Calculated properties

[PBE] MnSe (I-4m2): largest atomic spin magnetic moment = 4.016 Bohr magnetons
[PBEsol] colquiriite-type LiCaCrF6, [1-100]–[0001] shear strain: +4.5%: largest atomic spin magnetic moment = 2.348 Bohr magnetons, strain energy = 3.518 meV per atom, shear stress σs = 2.058 GPa
[r2SCAN] Tl4MnFe3O8 (C2/m): largest atomic spin magnetic moment = 4.090 Bohr magnetons
[PBE] Hf3Zr6W4Ni (P63/mmc): largest atomic spin magnetic moment = 0.000 Bohr magnetons